DFT results

According to DFT-r2SCAN, a neutral Cu-on-Ni antisite in Ba2NiCu (R3m) (28-atom cell) has an electronic DOS in a window of about ±0.4 eV centered on the Fermi energy of 0.816 states/eV per atom.

At the DFT-r2SCAN level, the point defect Ta_V (next to 12 Co) in V3Co7 (No. 12) (1 in every 9 substituted) shows an electronic DOS in a window of about ±0.4 eV centered on the Fermi energy of 0.879 states/eV per atom.

At the DFT-PBEsol level, the point defect Ni_Cu (next to 12 Cu) in AgCu4 (No. 139) (1 in every 20 substituted) shows an electronic DOS in a window of about ±0.4 eV centered on the Fermi energy of 0.319 states/eV per atom.

At the r2SCAN+SOC level, Ta2W3 (No. 123) shows an electronic DOS in a window of about ±0.4 eV centered on the Fermi energy of 0.593 states/eV per atom.

According to DFT (LDA), the point defect V_Ni^0 (next to 12 Al) in Ni3Al8 (No. 12) (periodic cell with 33 atoms) has an electronic DOS in a window of about ±0.4 eV centered on the Fermi energy of 0.466 states/eV per atom.

According to DFT-HSE06, YZr5N6 (No. 12) has an electronic DOS in a window of about ±0.4 eV centered on the Fermi energy of 0.249 states/eV per atom.

At the TM level, Pt3Si (C2/m) shows an electronic DOS in a window of about ±0.4 eV centered on the Fermi energy of 0.327 states/eV per atom.

According to DFT-r2SCAN, the point defect V_Be^0 (10-fold site) in Be12Mo (No. 139) (periodic cell with 52 atoms) has an electronic DOS in a window of about ±0.4 eV centered on the Fermi energy of 0.166 states/eV per atom.

According to DFT-r2SCAN, Ag9Ga2Sn16 (No. 107) (intermediate pair) has an electronic DOS in a window of about ±0.4 eV centered on the Fermi energy of 0.379 states/eV per atom.

At the DFT-HSE06 level, the point defect V_Ga^0 (4-fold site) in La2Ag4ZnGa3 (No. 115) (periodic cell with 30 atoms) shows an electronic DOS in a window of about ±0.4 eV centered on the Fermi energy of 0.543 states/eV per atom.

According to DFT-HSE06, the point defect Bi_Sn (site 1 of 2) in YRu4Sn6 (No. 121) (1 in every 18 substituted) has an electronic DOS in a window of about ±0.4 eV centered on the Fermi energy of 0.406 states/eV per atom.

According to optB88-vdW, the point defect V_Ti^0 (site 4 of 5) in Ti5Al11 (No. 99) (periodic cell with 32 atoms) has an electronic DOS in a window of about ±0.4 eV centered on the Fermi energy of 0.458 states/eV per atom.

At the DFT-HSE06 level, the point defect Nb_Al^0 in Nb6PtAl (No. 200) (periodic cell with 32 atoms) shows an electronic DOS in a window of about ±0.4 eV centered on the Fermi energy of 0.899 states/eV per atom.

At the DFT-r2SCAN level, Ir4NbSn7 (No. 38) (intermediate pair) shows an electronic DOS in a window of about ±0.4 eV centered on the Fermi energy of 0.362 states/eV per atom.

According to DFT-r2SCAN, Zr7TaC4 (No. 156) has an electronic DOS in a window of about ±0.4 eV centered on the Fermi energy of 0.741 states/eV per atom and a mixing enthalpy with respect to P-3m1 Zr2C and P-3m1 Ta2C of 23.39 meV atom⁻¹.

According to DFT-PBEsol, the point defect Ba_Sr in SrCoGa5 (No. 123) (1 in every 4 substituted) has an electronic DOS in a window of about ±0.4 eV centered on the Fermi energy of 0.446 states/eV per atom.